* Cu3Re3As4 in R-3, rhombohedral: r2SCAN density 10.96 g/cm^3, energy above the convex hull of competing phases 98 meV atom⁻¹, cohesion energy 4.55 eV per atom
* Ra2ErPaO6 in C2/m: r2SCAN+rVV10 density 9.27 g/cm^3, energy above the convex hull of competing phases -107 meV atom⁻¹
* RuFe3O6 in R3, rhombohedral: r2SCAN density 5.97 g/cm^3, energy above the convex hull of competing phases 67 meV atom⁻¹, cohesion energy 5.20 eV per atom
* Mn3P in I4mm, tetragonal: r2SCAN density 6.33 g/cm^3, energy above the convex hull of competing phases 213 meV atom⁻¹, cohesion energy 3.47 eV per atom, DOS at EF 0.63 per eV per atom; vs lab value: Mn3P (I-4): density 6.698 g/cm³ (X-ray)
* V3Hf2Si in P6_3/mmc, hexagonal, without spin polarization: r2SCAN density 9.31 g/cm^3, cohesion energy 5.56 eV per atom, DOS at EF 1.191 per eV per atom
* Ta2Sc5C4N3 in R-3m, rhombohedral: r2SCAN density 6.94 g/cm^3, energy above the convex hull of competing phases 11 meV atom⁻¹, cohesion energy 7.16 eV per atom, DOS at EF 0.10 per eV per atom
* CdI2-type silicon(IV) sulfide: r2SCAN+D4 density 2.78 g/cm^3, energy above the convex hull of competing phases 103 meV atom⁻¹; vs lab value: SiS2 (orthorhombic, Ibam): density 2.04 g/cm³
* HfTe in R-3m, rhombohedral: r2SCAN+rVV10 density 9.32 g/cm^3, energy above the convex hull of competing phases 384 meV atom⁻¹, cohesion energy 5.02 eV per atom, DOS at EF 0.84 per eV per atom
* Ga30Au4PdY5 in P4/m, tetragonal: r2SCAN density 7.51 g/cm^3, energy above the convex hull of competing phases 42 meV atom⁻¹, cohesion energy 3.45 eV per atom, DOS at EF 0.25 per eV per atom
* CuLiO2 in C2/m, monoclinic: r2SCAN+U density 4.59 g/cm^3, energy above the convex hull of competing phases 17 meV atom⁻¹
* LiRuGa2 in Fm-3m: r2SCAN density 7.61 g/cm^3, cohesion energy 3.74 eV per atom, DOS at EF 0.387 per eV per atom
* Li3Mg4Ti2Nb3Ag6Sn2 in P4/mmm: r2SCAN density 6.44 g/cm^3, energy above the convex hull of competing phases 53 meV atom⁻¹, cohesion energy 3.39 eV per atom, DOS at EF 0.50 per eV per atom
* Ni7Fe3Gd2 in P2/m, monoclinic: r2SCAN density 8.85 g/cm^3, energy above the convex hull of competing phases 12 meV atom⁻¹, cohesion energy 4.78 eV per atom, DOS at EF 0.53 per eV per atom
* Sn4ZnCd3As8 in P-4, tetragonal: rev-vdW-DF2 density 5.47 g/cm^3, energy above the convex hull of competing phases 5 meV atom⁻¹
* SiS (silicon(II) sulfide) in Pmma, orthorhombic: r2SCAN density 1.98 g/cm^3, energy above the convex hull of competing phases 87 meV atom⁻¹, cohesion energy 4.29 eV per atom; vs lab value: SiS (phase not stated): density 1.853 g/cm³ (288 K)
* CsInI2 in Pnma: r2SCAN+rVV10 density 4.50 g/cm^3, energy above the convex hull of competing phases 8 meV atom⁻¹, cohesion energy 2.74 eV per atom